HfNbWC3 (space group P3m1); DFT (r2SCAN); volume: 11.3 Å³/atom
Ti2NiAl (space group I4/mmm); DFT (r2SCAN); volume: 14.5 Å³/atom
ScGeTe4 (space group Cmc21), two-dimensional (2D) nanosheet, 1 layer thick; r2SCAN+rVV10; cleavage energy: 0.39 J/m2
LaLu3Co2Sn5 (space group Cm); DFT (r2SCAN); density: 9.010 g/cm³; mean distance to the nearest neighbour: 2.723 Å; lattice constant a: 13.45 Å; lattice constant b: 4.424 Å; lattice constant c: 10.51 Å; β of the conventional cell: 125.8 °
Rb2PdN2O4Cl2 (space group Cmce), point defect Cu(i)⁰, 44-atom simulation cell; LDA+U (remark: doubtful: a missing or small moment may come from starting with too little spin, or none); net spin moment of the cell: 0.000 μB; largest spin moment on one atom: 0.000 μB
ordered In0.6Ga0.4P0.8Sb0.2 (space group Cm); TM; calculated band gap: 0.54 eV
(010)-oriented Sr2Ir2CuSi3 surface (space group Amm2), d_slab = 10.5 Å; DFT (LDA); work function: 3.24 eV
Ag3TeSe3Br (space group R3m), point defect Sb(Se), 1/12 substitution; DFT-PBEsol; net spin moment of the cell: 1 μB; largest spin moment on one atom: 0.250 μB